{"formula": "an extra Cu atom in amorphous Ta2O5", "case": "charge +2, Fermi level at mid-gap, mean over cells' lowest sites", "xc": "DFT (r2SCAN)", "remark": "not checked against measurements; a learned potential made the glass", "solution energy (against bulk Cu) [eV]": 0.08, "solution energy (against a free Cu atom) [eV]": -3.81}
{"formula": "Ag_i in amorphous Na₂Si₂O₅", "case": "charge 0, mean over cells' lowest sites", "xc": "r2SCAN+rVV10 on r2SCAN geometries", "remark": "not checked against measurements; a learned potential made the glass", "solution energy (against bulk Ag) [eV]": 2.40, "solution energy (against a free Ag atom) [eV]": -0.77}
{"formula": "TiSi", "sg": "Pnma", "case": "B trapped at a vacancy of Si, B next to 2 Si and 7 Ti, including the vacancy's formation, B taken from α-rhombohedral B, removed Si referred to the pure element", "xc": "DFT (r2SCAN)", "remark": "not checked against measurements", "solution energy (without zero-point energy) [eV]": 0.53}
{"formula": "Ta", "sg": "Im3̄m, cubic", "case": "Mn_Ta", "xc": "RPBE on r2SCAN geometries", "remark": "not checked against measurements", "solution energy (against bulk Mn) [eV]": 0.04}
{"formula": "Sc_i in amorphous Al₂O₃", "case": "charge +3, Fermi level at mid-gap, mean over cells' lowest sites", "xc": "DD-PBE0 on r2SCAN geometries", "remark": "not checked against measurements; a learned potential made the glass", "solution energy (against a free Sc atom) [eV]": -8.38}
{"formula": "TiAlN2", "sg": "I41/amd", "case": "Ru on N's site, an ordered alloy", "xc": "DFT (r2SCAN)", "remark": "not checked against measurements", "solution energy (against bulk Ru and N2) [eV]": 9.25}
{"formula": "amorphous carbon-doped silicon oxide (SiCOH) with a methyl/Si molar ratio of two thirds (represented by Si₂₇C₁₈O₄₅H₅₄)", "case": "one He atom, at one cell's lowest site, centred 2.76 Å from the nearest atom of the undisturbed glass, closest contact He to H 2.78 Å", "xc": "rev-vdW-DF2 on r2SCAN+rVV10 geometries", "remark": "not checked against measurements; the glass is a bond-switching model", "solution energy (from the free gas, negative if bound) [eV]": -0.04}
{"formula": "a-BN (sp²)", "case": "one Ne atom, at one cell's lowest site, centred 2.86 Å from the nearest atom of the undisturbed glass, closest contact Ne to N 2.90 Å", "xc": "rev-vdW-DF2 on r2SCAN+rVV10 geometries", "remark": "not checked against measurements; the glass is a bond-switching model", "solution energy (from the free gas, negative if bound) [eV]": -0.05}
{"formula": "normal-density amorphous SiO₂ generated by bond switching", "case": "one Ne atom, at one cell's lowest site, centred 2.83 Å from the nearest atom of the undisturbed glass, closest contact Ne to O 2.85 Å", "xc": "r2SCAN on r2SCAN+rVV10 geometries", "remark": "not checked against measurements; the glass is a bond-switching model", "solution energy (from the free gas, negative if bound) [eV]": -0.06}
{"formula": "Rh", "sg": "Fm3̄m, cubic", "case": "S–vacancy complex, S next to 8 Rh, including the vacancy's formation, S taken from H2S with release of H2", "xc": "PBEsol on rescaled r2SCAN geometries", "remark": "not checked against measurements", "solution energy (without zero-point energy) [eV]": 1.17, "solution energy (with zero-point energy from r2SCAN) [eV]": 1.07}
{"formula": "Ru_i in amorphous Si₂N₂O", "case": "charge +1, Fermi level at mid-gap, mean over cells' lowest sites", "xc": "DFT (r2SCAN)", "remark": "not checked against measurements; a learned potential made the glass; the guest binds to a flaw of the glass in some cells; the glass settled further in some cells", "solution energy (against bulk Ru) [eV]": 3.57, "solution energy (against a free Ru atom) [eV]": -2.70}
{"formula": "TaSi₂", "sg": "P6₂22, hexagonal", "case": "Zn_Ta", "xc": "PBEsol on r2SCAN geometries", "remark": "not checked against measurements", "solution energy (against bulk Zn and bulk Ta) [eV]": 3.59}
{"formula": "Pd", "sg": "Fm3̄m, cubic", "case": "Cᵢ, most stable site, C next to 6 Pd, C taken from CH4 with release of H2", "xc": "RPBE on rescaled r2SCAN geometries", "remark": "the same calculation in r2SCAN missed its lab check on heats of solution; run without spin, though r2SCAN would give the crystal moments", "solution energy (without zero-point energy) [eV]": 1.83, "solution energy (with zero-point energy from r2SCAN) [eV]": 1.28}
{"formula": "Co_i in amorphous Al₂O₃", "case": "charge +1, Fermi level at mid-gap, mean over cells' lowest sites", "xc": "HSE06 on r2SCAN geometries", "remark": "not checked against measurements; a learned potential made the glass", "solution energy (against a free Co atom) [eV]": -2.67}
{"formula": "Si₂₂C₂₂O₃₃H₆₆ supercell representing low-k OSG (SiCOH) with one terminal methyl per Si", "case": "one HF molecule, at one cell's lowest site, centred 2.61 Å from the nearest atom of the undisturbed glass, closest contact H to O 1.70 Å", "xc": "PBE0-D3(BJ) on r2SCAN+rVV10 geometries", "remark": "not checked against measurements; the glass is a bond-switching model", "solution energy (from the free gas, negative if bound) [eV]": -0.51}
{"formula": "Ni", "sg": "Fm3̄m, cubic", "case": "Cl–vacancy complex, ferromagnetic, Cl next to 12 Ni, including the vacancy's formation, Cl taken from HCl with release of H2", "xc": "RPBE", "remark": "not checked against measurements", "solution energy (without zero-point energy) [eV]": 3.44, "solution energy (with zero-point energy) [eV]": 3.41}
{"formula": "Ta₂N", "sg": "P3̄1m, trigonal", "case": "H bound to the N vacancy, the lowest of the inequivalent N sites, H next to 6 Ta, including the vacancy's formation, H taken from H2 gas, removed N referred to the pure element", "xc": "RPBE on rescaled r2SCAN geometries", "remark": "not checked against measurements", "solution energy (without zero-point energy) [eV]": 2.40, "solution energy (with zero-point energy from r2SCAN) [eV]": 2.40}
{"formula": "TaC", "sg": "Fm3̄m, cubic", "case": "Agᵢ", "xc": "DFT (r2SCAN)", "remark": "not checked against measurements; it pushes an atom of C off its site", "solution energy (against bulk Ag) [eV]": 10.76}
{"formula": "Nb₂N", "sg": "P3̄1m, trigonal", "case": "Cu_Nb, rich limits set by the pure elements or spontaneous vacancies, ignoring other compounds", "xc": "optB86b-vdW on r2SCAN geometries", "remark": "not checked against measurements", "solution energy (Nb-rich, Cu from bulk Cu) [eV]": 2.62, "solution energy (N-rich, Cu from bulk Cu) [eV]": 1.05}
{"formula": "Al_i in amorphous SiO₂", "case": "charge +1, Fermi level at mid-gap, mean over cells' lowest sites", "xc": "DD-PBE0 on r2SCAN geometries", "remark": "not checked against measurements; a learned potential made the glass", "solution energy (against a free Al atom) [eV]": -3.33}
{"formula": "Ti₅Si₃", "sg": "P6₃/mcm, hexagonal", "case": "Agᵢ", "xc": "RPBE on r2SCAN geometries", "remark": "not checked against measurements; it pushes an atom of Si off its site", "solution energy (against bulk Ag) [eV]": 2.36}
{"formula": "TaN", "sg": "P6̄m2, hexagonal", "case": "Al_N", "xc": "optB86b-vdW on r2SCAN geometries", "remark": "not checked against measurements; may not be converged with the cell's size", "solution energy (against bulk Al and N2) [eV]": 9.53}
{"formula": "amorphous hydrogenated silicon carbonitride (a-SiCN:H) containing 21 at.% hydrogen (Si₄₆N₃₂C₂₆H₂₈ model)", "case": "one CH4 molecule, at one cell's lowest site, centred 2.3 Å from the nearest atom of the undisturbed glass, closest contact H to H 1.98 Å", "xc": "PBE0-D3(BJ) on r2SCAN+rVV10 geometries", "remark": "not checked against measurements; the glass is a bond-switching model; for the intact gas, which may also react with the glass", "solution energy (from the free gas, negative if bound) [eV]": -0.20}
{"formula": "an extra Li atom in amorphous SiO2 of ordinary density, built by bond switching", "case": "charge +1, Fermi level at mid-gap, mean over cells' lowest sites", "xc": "r2SCAN+rVV10 on r2SCAN geometries", "remark": "not checked against measurements; the glass is a bond-switching model", "solution energy (against bulk Li) [eV]": -1.83, "solution energy (against a free Li atom) [eV]": -3.45}
{"formula": "interstitial Co atom in OSG (SiCOH) with two methyl groups per three Si atoms", "case": "charge +2, Fermi level at mid-gap, mean over cells' lowest sites", "xc": "DD-PBE0 on r2SCAN geometries", "remark": "not checked against measurements; the glass is a bond-switching model", "solution energy (against a free Co atom) [eV]": -1.03}
{"formula": "interstitial Cd atom in OSG (SiCOH) with two methyl groups per three Si atoms", "case": "charge 0, mean over cells' lowest sites", "xc": "DD-PBE0 on r2SCAN geometries", "remark": "not checked against measurements; the glass is a bond-switching model", "solution energy (against a free Cd atom) [eV]": 0.18}
{"formula": "H-containing amorphous SiOCN (11 at.% H, simulated as Si₄₀O₄₀N₁₈C₁₀H₁₄)", "case": "one He atom, at one cell's lowest site, centred 2.85 Å from the nearest atom of the undisturbed glass, closest contact He to H 2.84 Å", "xc": "rev-vdW-DF2 on r2SCAN+rVV10 geometries", "remark": "not checked against measurements; the glass is a bond-switching model", "solution energy (from the free gas, negative if bound) [eV]": -0.06}
{"formula": "amorphous SiOC (9 at.% C, no H, modeled as Si₄₂C₁₀O₆₄)", "case": "one CO molecule, at one cell's lowest site, centred 3.15 Å from the nearest atom of the undisturbed glass, closest contact C to O 2.96 Å", "xc": "PBE0-D3(BJ) on r2SCAN+rVV10 geometries", "remark": "not checked against measurements; the glass is a bond-switching model; for the intact gas, which may also react with the glass", "solution energy (from the free gas, negative if bound) [eV]": -0.34}
{"formula": "WSi₂", "sg": "I4/mmm, tetragonal", "case": "La_W", "xc": "PBEsol on r2SCAN geometries", "remark": "not checked against measurements; may not be converged with the cell's size", "solution energy (against bulk La and bulk W) [eV]": 5.79}
{"formula": "organosilicate glass (SiCOH) with 25% of its bridges as Si-CH₂-Si (Si₃₂C₁₆O₄₈H₃₂ model)", "case": "one Ar atom, at one cell's lowest site, centred 2.8 Å from the nearest atom of the undisturbed glass, closest contact Ar to H 2.83 Å", "xc": "r2SCAN+rVV10", "remark": "not checked against measurements; the glass is a bond-switching model", "solution energy (from the free gas, negative if bound) [eV]": -0.23, "zero-point correction to the solution energy [eV]": 0.00}
{"formula": "antimony interstitial in hydrogenated SiCN glass, 39 at.% hydrogen", "case": "charge 0, mean over cells' lowest sites", "xc": "HSE06 on r2SCAN geometries", "remark": "not checked against measurements; the glass is a bond-switching model; the glass settled further in some cells", "solution energy (against a free Sb atom) [eV]": -1.00}
{"formula": "Si₄O₅N₂ with an amorphous structure", "case": "one Ne atom, at one cell's lowest site, centred 2.91 Å from the nearest atom of the undisturbed glass, closest contact Ne to O 2.93 Å", "xc": "r2SCAN on r2SCAN+rVV10 geometries", "remark": "not checked against measurements; a learned potential made the glass", "solution energy (from the free gas, negative if bound) [eV]": -0.06}